Computed values

* alpha-niobium dioxide (I4$_1$/a, #88): optPBE-vdW hole mass (harmonic mean over directions) 2.838 m_e